{"compound": "Al3GaN4", "space_group": "P63mc", "method": "TM", "remark": "doubtful: it includes the strain energy of another functional's geometry", "energy of mixing from AlN and GaN in the P63mc structure [meV/atom]": 0.341}